Calculated properties

Within r²SCAN, LaN3W (space group P4mm, #99) is found to have an average partial charge on lanthanum by Bader partitioning of 2.01 e, an average partial charge on tungsten by Bader partitioning of 2.58 e and an average partial charge on nitrogen by Bader partitioning of -1.53 e.

Within HSE, F6O2PSb (space group P-1, #2) is found to have a calculated Eg (direct) of 6.96 eV, a calculated band gap including spin-orbit coupling of 6.93 eV and a calculated minimum direct band gap with spin-orbit coupling of 6.96 eV.

Cl5Cs2FSi (space group I4mm, #107) was studied in r2SCAN + spin-orbit coupling, where its hole-band spin splitting equals 0.00 meV and its energy separation of the spin-split conduction bands equals 0.00 meV.

Ba3La3Ti4NbO18 (space group R3m) was studied in HSE, where its calculated E_gap equals 3.99 eV.

Ti4CuZn (space group P4/mmm) was studied in r²SCAN, where its ε″ (interband, 3 eV) equals 12 and its ε″ (interband, 5 eV) equals 5.9.

AlH4 (space group P-31m, #162) was studied in r2SCAN+rVV10, where its mean atomic volume equals 11.8 Å³ per atom.

Within r²SCAN, NRuV2 (space group P63/mmc, #194) is found to have a ρλ along the worst axis of 10.7 ×10⁻¹⁶ Ω m².

BaCa2CdCl8 (space group P2/m) was studied in r2SCAN+rVV10, where its mean atomic volume equals 28.7 Å³ per atom.

Within r2SCAN shifted to the HSE06 gap, CaF8SrZn2 (space group I-4, #82) is found to have a direct-transition absorption onset at α = 1 × 10⁴ cm⁻¹ of 7.78 eV, a calculated optical absorption onset relative to Eg of 0.19 eV, a direct-transition absorption onset at α = 10 × 10⁴ cm⁻¹ of 8.54 eV, an absorption coefficient at 589 nm from direct transitions of 0.00 per μm and an ideal PCE at 0.5 μm absorber thickness (direct transitions only) of 0.0 %.

Pr2Zn3Ge6 (space group Cmcm) was studied in r²SCAN, where its lightness in the CIE L*a*b* color space equals 79, its a* value equals 0.00, its b* coordinate in CIELAB colour space equals -3 and its chroma (C*ab) equals 3.

AgBr6Pb2Rb (space group R3, #146) was studied in r2SCAN+rVV10, where its me* equals 0.72 m_e.

As2CdGeRb (space group P-1, #2) was studied in r2SCAN+rVV10, where its number of electrons in occupied 4p states per Ge atom equals 2.5, its number of electrons in occupied 4s states per As atom equals 1.7, its VBM-referenced center of mass of the occupied As 4s partial DOS equals -10.18 eV, its number of electrons in occupied 4p states per As atom equals 4.1 and its VBM-referenced center of mass of the occupied As 4p partial DOS equals -2.11 eV.

C3Hf4S (space group R-3m, #166) was studied in r²SCAN, where its number of electrons in occupied 5d states per Hf atom equals 2.8, its number of electrons in occupied 2p states per C atom equals 3.4, its barycentre of the filled part of the C 2p band referenced to the Fermi energy equals -3.98 eV, its number of electrons in occupied 3p states per S atom equals 4.7 and its barycentre of the filled part of the S 3p band referenced to the Fermi energy equals -5.90 eV.

TlCaZrF7 (space group Cmcm) was studied in r²SCAN, where its E above hull equals 2 meV atom⁻¹, its atomization energy per atom equals 5.32 eV atom⁻¹, its ρ equals 4.76 g cm⁻³ and its formation energy with SOC equals -3.700 eV atom⁻¹.

Fe2Pt3V3 (space group Immm, #71) was studied in r²SCAN, where its absorption cross section per unit volume of a small sphere in water from 400 to 700 nm equals 9.2 μm²/μm³ and its absorption cross section per unit volume of a small sphere in water from 700 to 1350 nm equals 4.4 μm²/μm³.

Sc2Au2Sn (space group P4/mbm) was studied in r²SCAN, where its shear modulus equals 45.2 GPa, its Young's modulus of elasticity equals 119 GPa, its Poisson's ratio equals 0.31, its ρ equals 9.83 g cm⁻³, its bulk modulus (K) equals 105 GPa and its universal elastic anisotropy (AU) equals 0.29.

Within r²SCAN, AlAsCuO (space group P4/nmm, #129) (remark: elastically unstable) is found to have a single-crystal elastic constant C11 of 148 GPa, a single-crystal elastic constant C12 of 151 GPa, a single-crystal elastic constant C13 of 52.2 GPa, a single-crystal elastic constant C33 of 175 GPa, a single-crystal elastic constant C44 of -118 GPa and a single-crystal elastic constant C66 of 85.6 GPa.

Within r²SCAN, CoFe2NNi (space group P4/mmm, #123) is found to have a number of electrons in occupied 2p states per N atom of 4.4 and a barycentre of the filled part of the N 2p band referenced to the Fermi energy of -7.01 eV.

Within r2SCAN+rVV10, AlBa6Sb2 (space group P-62m, #189) is found to have a Ba–Sb nearest-neighbor distance of 3.45 Å and a Ba–Al nearest-neighbor distance of 3.53 Å.

Within r²SCAN, PdPtScY (space group Amm2, #38) is found to have a Pd-site Vzz of -11.9 ×10²¹ V/m², a ηQ(Pd) of 0.58, a magnitude of the Pd quadrupole coupling constant of 190 MHz and a position of the highest-frequency peak in the palladium NQR spectrum of 53.8 MHz.

Within r²SCAN, Ca2TaN3 (space group Cmc21) is found to have a mean atomic volume of 14.2 Å³ per atom.

Within r²SCAN, As4CaLa2Pd4 (space group Pmmm, #47) is found to have a magnitude of the La quadrupole coupling constant of 8.86 MHz and a position of the highest-frequency peak in the lanthanum NQR spectrum of 1.90 MHz.

Within r²SCAN, CaRh6Sb4 (space group P-6m2, #187) is found to have a formation energy from the elements of -0.61 eV atom⁻¹.

Within r²SCAN, Li2O2 (space group Pnma, #62) is found to have an electron effective mass along the b axis of 0.28 m_e and an electron m* (∥ a) of 15 m_e.

Within r²SCAN, C2GeNNb4 (space group P-6m2, #187) is found to have an ε″ (interband, 3 eV) of 14 and an ε″ (interband, 5 eV) of 10.

Within r²SCAN, KPt5 (space group P6/mmm) is found to have a width of the hyperbolic region of 0.00 eV and an avg. Im ε_inter for λ from 800 to 2500 nm of 52.

EuRuRhGe2 (space group I-4m2) was studied in r²SCAN, where its site-projected magnetic moment of Eu equals 6.74 μB and its site-projected magnetic moment of Ru equals -0.05 μB.

Within r²SCAN, Ta2WRh (space group P4/mmm) is found to have a ρλ along the worst axis of 10.4 ×10⁻¹⁶ Ω m².

GeLi3NaO4 (space group I41/a, #88) was studied in r²SCAN, where its Na-site Vzz equals 0.52 ×10²¹ V/m², its ηQ(Na) equals 0.84, its magnitude of the Na quadrupole coupling constant equals 1.31 MHz, its position of the highest-frequency peak in the sodium NQR spectrum equals 0.728 MHz, its Ge-site Vzz equals 2.70 ×10²¹ V/m² and its ηQ(Ge) equals 0.43.

Cu2Au8Ge (space group Immm) was studied in r²SCAN, where its mean atomic volume equals 16.9 Å³ per atom.

Within r²SCAN, As4MgSi2Zn (space group I-4, #82) is found to have a me* in the ab plane of 0.31 m_e and a conduction-band effective mass along c of 0.63 m_e.

Within r²SCAN, Mg2ZrTiN4 (space group P2/m) is found to have a first-order pressure coefficient of the electronic gap of -4.5 meV/GPa, a calculated band gap volume deformation potential of 0.90 eV, a calculated V(∂Eg^dir/∂V) of 0.90 eV and a bulk modulus (K) of 200 GPa.